Compound	Space group	Functional	K0 [GPa]
YScCu	I4mm	PET-OMat-S (machine-learned potential)	56
FeCoSi	P-62m	PET-OMat-S (machine-learned potential)	178